Computed values

The Fe interstitial in diamond cubic Si [Fd-3m] (charge 0, spin 1, about Td symmetry, nucleus: Si with 4 Si at 2.35 to 2.38 Å and 1 Fe at 2.74 Å, 2.74 Å from the atom with the most spin, mean of 6 alike) was studied in DD-PBE0 on HSE06 geometries, where its net spin on the atom (in its Voronoi cell) equals -0.025 electrons.